HSE06 run on BiCu5S4 (Pmmn) finished: theoretical minimum direct energy gap = 0.72 eV, theoretical band gap in the presence of spin-orbit coupling = 0.44 eV, theoretical Eg^dir (with SOC) = 0.63 eV
HSE06 run on (C6H10N2)(ClO4)2 (P-1) finished: theoretical minimum direct energy gap = 5.72 eV, theoretical band gap in the presence of spin-orbit coupling = 5.72 eV